First-principles data

[r2SCAN] an N dangling bond (backed by three Ga) near the interface of SiO2 on the polar faces of GaN, 0.8 Å into the GaN from interface 2, the N face, (000-1), of GaN against SiO2, total charge 0, reaction: N• + H2 → N-H + H (remark: one path at one site in one model; not checked against measurements): TS energy referenced to the separated reactants, neutral dangling bond and gas-phase H₂ = 0.62 eV, energy of the reaction-path end point relative to the neutral dangling bond and H₂ at infinite separation = -0.03 eV, reaction energy referenced to isolated reactants, with the products fully separated = -0.18 eV
[r2SCAN] C dangling bond back-bonded to three Si atoms near the Al₂O₃/4H-SiC(0001) interface, 1.0 Å into the 4H-SiC from interface 2, the C face, (000-1), of 4H-SiC against Al2O3, total charge 0, reaction: among the atoms of C• + H2, a step that breaks C-H and Al-H and forms C-H, Al-H and Al-H (remark: one path at one site in one model; a more direct path may be much lower; an end point may not be fully relaxed; more than one step, with one saddle converged; the same calculation in HSE06 missed its lab check): TS energy referenced to the separated reactants, neutral dangling bond and gas-phase H₂ = 1.64 eV
[LC-ωPBE] N-Ga3 dangling bond near the polar GaN/Si₃N₄ interfaces, 0.8 Å into the GaN from interface 2, the N face, (000-1), of GaN against Si3N4, total charge 0, reaction: N• + H2 → N-H + H (remark: one path at one site in one model; the released atom ends up bonded, not free; not checked against measurements): TS energy referenced to the separated reactants, neutral dangling bond and gas-phase H₂ = 0.49 eV, reaction energy referenced to isolated reactants, with the products fully separated = -0.42 eV
[HSE06] germanium dangling bond with three oxygen neighbors close to the interface of nitrided GeO₂ with Ge(001), 5.1 Å into the amorphous GeO2 from interface 1, total charge 0, reaction: Ge• + H2 → Ge-H + H (remark: one path at one site in one model; a doubtful saddle; no saddle lies above both ends; not checked against measurements): TS energy referenced to the separated reactants, neutral dangling bond and gas-phase H₂ = 1.07 eV
[LC-ωPBE] a Ge dangling bond (backed by two Ge and one Si) near the interface of SiO2 on relaxed Si0.25Ge0.75(001), 0.5 Å into the Si0.25Ge0.75 from interface 2, total charge 0, reaction: Ge• + H2 → Ge-H + H (remark: one path at one site in one model; the released atom ends up bonded, not free; the same calculation in HSE06 missed its lab check): TS energy referenced to the separated reactants, neutral dangling bond and gas-phase H₂ = 1.38 eV, energy of the reaction-path end point relative to the neutral dangling bond and H₂ at infinite separation = -0.15 eV, reaction energy referenced to isolated reactants, with the products fully separated = 1.10 eV
[HISS] SiO₂ on Si₀.₇₅Ge₀.₂₅(110) strained to the silicon lattice, Si dangling bond (backed by three Si, a centre of the Pb family) near the interface, 0.9 Å into the Si0.75Ge0.25 from interface 1, total charge 0, reaction: Si• + H2 → Si-H + H (remark: one path at one site in one model; the released atom ends up bonded, not free; the same calculation in HSE06 missed its lab check): TS energy referenced to the separated reactants, neutral dangling bond and gas-phase H₂ = 1.35 eV, reaction energy referenced to isolated reactants, with the products fully separated = 1.03 eV
[LC-ωPBE] near-interface N dangling bond back-bonded to two Ga and one Al for Si₃N₄ on polar Al₀.₂₅Ga₀.₇₅N faces, 1.0 Å into the Al0.25Ga0.75N from interface 2, the N face, (000-1), of Al0.25Ga0.75N against Si3N4, total charge 0, reaction: N• + H2 → N-H + H (remark: one path at one site in one model; the dangling bond's spin starts on another atom; the bonds that change differ from those named; the released atom ends up bonded, not free; an end point may not be fully relaxed; more than one step, with one saddle converged; not checked against measurements): TS energy referenced to the separated reactants, neutral dangling bond and gas-phase H₂ = 0.80 eV
[LC-ωPBE] a Ga dangling bond (backed by two As and one O) near the interface of Al2O3 on cation-terminated In0.5Ga0.5As(001), 0.5 Å into the In0.5Ga0.5As from interface 2, the lower cation-terminated (001) face of In0.5Ga0.5As against Al2O3, total charge 0, reaction: Ga• + H2 → Ga-H + H (remark: one path at one site in one model; the released atom ends up bonded, not free; not checked against measurements): TS energy referenced to the separated reactants, neutral dangling bond and gas-phase H₂ = 1.01 eV, energy of the reaction-path end point relative to the neutral dangling bond and H₂ at infinite separation = 0.71 eV, reaction energy referenced to isolated reactants, with the products fully separated = 1.19 eV